crystal & symmetry & system & functional & remark & result \\
\hline
Sn$_2$Pb$_3$Si$_3$ & Cmm2 & biaxial ε$_∥$ = +0.5%, (001) plane & r2SCAN+rVV10 & - & theoretical VBM–CBM gap 0.00 eV \\
InB3Sb2As2 & Amm2 & - & MACE-MPA-0 (machine-learned potential) & - & atomic volume 19.5 Å³/atom \\
ZnHfO3 & R3c & - & HSE06 & - & wavenumber of the lowest-lying optical phonon at the Brillouin zone centre (negative if imaginary) 77.85 cm-1 \\
HgZn2S2Te & P3m1 & - & TASK & - & conduction-band effective mass 0.16 m₀ \\
Ti$_3$CuAl$_2$ & P2/m & - & EAM (force field) & - & wavenumber of the lowest-lying optical phonon at the Brillouin zone centre (negative if imaginary) 66.54 cm-1 \\
AuCuGa$_2$Se$_4$ & I-4 & - & PBEsol & - & wavenumber of the lowest-lying optical phonon at the Brillouin zone centre (negative if imaginary) 25.28 cm-1 \\
ScAu$_5$ & P4/mmm & - & vdW-DF & doubtful: it relaxed to a cell whose proportions differ from the given one's by over 8% & E$_f$ -0.38 eV atom⁻¹ \\
Ga$_5$P$_3$As$_2$ & Imm2 & - & PBEsol & doubtful & mean high-frequency relative permittivity 11.82; orientationally averaged refractive index in the long-wavelength limit 3.439 \\
YHfNi & P4/nmm & - & r2SCAN+rVV10 & - & N(E) within ~0.2 eV of E$_F$ 0.929 states/eV per atom \\
LaSbO4 & I41/a & - & PBEsol & without LO-TO splitting & highest phonon wavenumber at q = 0 (without LO–TO splitting) 708 cm-1 \\
CaTeO4 & P2/c & - & r2SCAN & - & wavenumber of the lowest-lying optical phonon at the Brillouin zone centre (negative if imaginary) 93.37 cm-1; mean high-frequency relative permittivity 3.517; orientationally averaged refractive index in the long-wavelength limit 1.875 \\
WMoCSi & Pmm2 & - & HSE06 & - & N(E) within ~0.2 eV of E$_F$ 0.353 states/eV per atom; ⟨v$_F$⟩ 4.673 10⁵ m/s \\
Ga3Al3P4Sb2 & Pmm2 & - & r2SCAN & - & a-axis length 4.020 Å; b 12.07 Å; c 5.684 Å; crystal density 3.958 g cm⁻³; average distance from each atom to its closest neighbor 2.412 Å \\
TaWGe$_2$ & Pm & - & PBEsol & - & Ge-site bond length averaged over the 12 nearest neighbours 2.902 Å \\
In2GaAl2As5 & R3m & at 1 GPa & PET-OMat-S (machine-learned potential) & - & wavenumber of the lowest-lying optical phonon at the Brillouin zone centre (negative if imaginary) 35.68 cm-1 \\
RbCu$_3$SSe & P3m1 & - & HSE06 & - & E$_f$ -0.64 eV atom⁻¹ \\